Simulation summary

rev-vdW-DF2 run on Hacac adsorbed on Mo(110), Hacac: acetylacetone (enol) finished: minimum adsorbate–surface H–Mo distance = 2.04 angstrom, minimum adsorbate–surface C–Mo distance = 2.23 angstrom, minimum adsorbate–surface O–Mo distance = 2.04 angstrom, longest C-C bond length in the adsorbate = 1.50 angstrom, length of the longest C-O bond within the adsorbed species = 1.46 angstrom, r(C–H) within the adsorbate = 1.16 angstrom